| Crystal | System | Method | Remark | Activation barrier (largest rise from a minimum to a saddle) [eV] | Transition-state energy (relative to the separated reactants) [eV] | Reverse barrier (largest rise from a minimum to a saddle) [eV] | Overall barrier (largest rise from any state to a later one) [eV] |
|---|---|---|---|---|---|---|---|
| bare GaAs(110) surface | reaction CBr4(g) → CBr3* + Br* (dissociative adsorption; CBr3 goes to the As atom and Br to the Ga atom) at two top atoms that face each other across a trough (bare Ga and bare As), cell cross-section 1.35 nm² parallel to the surface | rev-vdW-DF2//r²SCAN+rVV10 | r2SCAN+rVV10 missed its lab check on barriers; a spin crossing wasn't calculated | 0.34 | -0.20 | 1.27 | 0.34 |